Crystal, Space group, System, experiment, Method, Remark, Result
rhombohedral LaAlO3, R-3c, -, band gap = 5.6 eV (perovskite), PBE0, -, calculated widest gap in the density of states around E_F 6.065 eV; calculated ε(lowest unoccupied) − ε(highest occupied) 6.065 eV
Al6PAs5, P-4m2, "neutral As vacancy (site 1 of 3), 48-atom cell", -, revTPSS, doubtful, calculated widest gap in the density of states around E_F 0.790 eV
AgNCO, P21/m, "Ge substituting for C, 12.5% Ge", -, LDA, "doubtful: the cells may differ in a second way, such as a distortion that only some of them made, so their differences needn't come from the stated change", calculated widest gap in the density of states around E_F 1.901 eV; calculated ε(lowest unoccupied) − ε(highest occupied) 1.901 eV
orthorhombic B₄PAs₂Sb, Pmm2, "neutral native P interstitial (Pᵢ), simulation box of 64 atoms", -, HSEsol, -, calculated widest gap in the density of states around E_F 0.817 eV; calculated ε(lowest unoccupied) − ε(highest occupied) 0.262 eV; net magnetic moment of the simulation cell (spin only) 1 Bohr magnetons; largest single-site spin moment (m_max) 0.102 Bohr magnetons
wolframite indium tantalate, -, "C-on-O substitution (CO) (next to 1 In and 2 Ta), 1 in every 16 substituted", -, HSE06, -, calculated widest gap in the density of states around E_F 2.361 eV; calculated ε(lowest unoccupied) − ε(highest occupied) 2.361 eV; net magnetic moment of the simulation cell (spin only) 2 Bohr magnetons; largest single-site spin moment (m_max) 1.165 Bohr magnetons
monoclinic ScAgP₂O₇, C2, -, -, DD-PBE0, -, calculated widest gap in the density of states around E_F 6.346 eV; calculated ε(lowest unoccupied) − ε(highest occupied) 6.346 eV
monoclinic Cs₄HClBr₂, P2/m, "I-on-Cl substitution (ICl), 1 in every 4 substituted", -, r2SCAN, -, calculated widest gap in the density of states around E_F 3.635 eV; calculated ε(lowest unoccupied) − ε(highest occupied) 3.635 eV
orthorhombic Sc₃Ga₃Al₂N₈, Cmm2, "neutral Ga vacancy (VGa) (site 2 of 2), simulation box of 32 atoms", -, DD-r²SCANH, doubtful, calculated widest gap in the density of states around E_F 1.357 eV